Calculated properties

TiNb (Pm-3m), (1 1 0) facet, film thickness 9.1 Å
functional: HSE06 hybrid DFT
D(E) averaged from about 0.2 eV below to about 0.2 eV above E<sub>F</sub>: 1.111 states/eV per atom

SrRu2Ge2 (I4/mmm)
functional: TASK
D(E) averaged from about 0.2 eV below to about 0.2 eV above E<sub>F</sub>: 0.350 states/eV per atom